First-principles data

Task: estimate the r2SCAN+SOC result for V4N3 (I4/mmm).
Answer: density of states within about 0.2 eV of the Fermi level 0.577 states/eV per atom

Q: What does OFR2 give for CoNiGa2 (P4/mmm)?
A: The magnetic moment is 0.25 μB/atom.